With ωB97M-V//ωB97X-D3(BJ), we obtain for the gas-phase dissociation Nb(NtBu)H2⁻ → Nb(NtBu)H⁻ + H (remark: not checked against measurements; a ground state's spin is unsure) a ΔE_diss(0 K) of 3.34 eV.